DFT results

We ran r2SCAN on BaPbPtO3 (C2/m) and found that its directionally averaged hole effective mass (harmonic mean) is 1.633 m_e and its frequency of the highest optical mode at Γ in the computed cell is 574.1 cm⁻¹.
When YScIn2N4 (P4mm) is calculated with LDA, the directionally averaged hole effective mass (harmonic mean) is 0.730 m_e.